Calculated properties

orthorhombic GeS, Se(S), 1 in 16 by r²SCAN+rVV10 → substitution energy 0.29 eV
InGa₂AlO₆ in Cm, Cd(Ga) (site 1 of 2), 1 in 6 by r²SCAN (remark: doubtful: it includes the strain energy of another functional's geometry) → substitution energy 4.69 eV
In₅Ga₂AlSb₈ in Amm2, Si(Ga), 1 in 4 by optB88-vdW (remark: doubtful: it includes the strain energy of another functional's geometry) → substitution energy 1.10 eV
Co₄NiSi₁₀ in C2/m, Ge(Si) (site 4 of 5), 1 in 30 by PET-OMat-S (machine-learned potential) → substitution energy 0.53 eV
TaSnS₂ in P6₃/mmc, I(S), 1 in 16 by r²SCAN+SOC (remark: doubtful: it includes the strain energy of another functional's geometry) → substitution energy 1.84 eV
CuAl₂ in I4/mmm, Ag(Cu), 1 in 9 by MACE-MPA-0 (machine-learned potential) (remark: doubtful: it includes the strain energy of another functional's geometry) → substitution energy 0.48 eV
Mg2ZnO3 in P3m1, Al substituting for Zn (site 1 of 2), 1 in 6 by LDA → substitution energy -2.44 eV
Al₅As₄Sb in R3m, Ge(Al) (site 1 of 5), 1 in 20 by PET-OMat-S (machine-learned potential) → substitution energy 1.25 eV
TiTaNb₂C₂ in P3m1, Hf(Ta), 1 in 4 by PBE (remark: doubtful: it includes the strain energy of another functional's geometry) → substitution energy 0.02 eV
Ga₄Al₂P₅N in C2, Zn(Al), 1 in 6 by PET-OMAD-S (machine-learned potential) → substitution energy 1.40 eV
hexagonal Na₃Sb in P6₃/mmc, Mg(Na) (11-fold site), 1 in 18 by PET-OMat-S+D3(BJ) (machine-learned potential) → substitution energy 0.67 eV
Ba2ZrTiO6 in P4mm, Sn substituting for Ti, 1 in 4 by PBEsol (remark: doubtful) → substitution energy 4.46 eV
HfTi₇N₄ in Amm2, S(N) (site 1 of 3), 1 in 8 by PET-OMat-S (machine-learned potential) → substitution energy 1.91 eV
Bi₂Sb₂SeTe₅, Ge(Sb) in a sheet, 1 in 4 by LDA (remark: doubtful: it includes the strain energy of another functional's geometry) → substitution energy 0.67 eV
Pb₂SnS₃ in P3̄m1, Bi(Pb), 1 in 8 by PW91 (remark: doubtful: it includes the strain energy of another functional's geometry) → substitution energy 1.07 eV
Al₂PSb in P4̄m2, Sn(Sb), 1 in 8 by PBE (remark: doubtful) → substitution energy 1.30 eV
Heusler LiPd2Ge in Fm-3m, Co substituting for Pd, 1 in 16 by r²SCAN → substitution energy 0.76 eV
HfZrGe₂O₈ in C2, In(Ge) (site 1 of 2), 1 in 4 by PBEsol (remark: doubtful: it relaxed to a cell whose proportions differ from the given one's by over 8%) → substitution energy 2.97 eV
Hf4C3N in Pm-3m, B substituting for C, 1 in 12 by PET-OMat-S (machine-learned potential) → substitution energy 1.07 eV
Al in I4/mmm, Ge substituting for Al, 1 in 36 by SevenNet-0 (machine-learned potential) → substitution energy 0.22 eV
TaNbN₂ in Cmc2₁, Ti(Ta), 1 in 8 by r²SCAN+D3(BJ)+SOC (remark: doubtful: it includes the strain energy of another functional's geometry) → substitution energy -0.50 eV
Hf₂ZrTiO₈ in I4̄2m, Sc(Zr), 1 in 4 by PET-OMAD-S (machine-learned potential) → substitution energy 1.84 eV
HfTiTe₄ in P3̄m1, Nb(Hf), 1 in 4 by PBE+D3(BJ) → substitution energy 1.21 eV
Ta2VC3 in C2/m, Ti substituting for Ta, 1 in 10 by r²SCAN → substitution energy -0.94 eV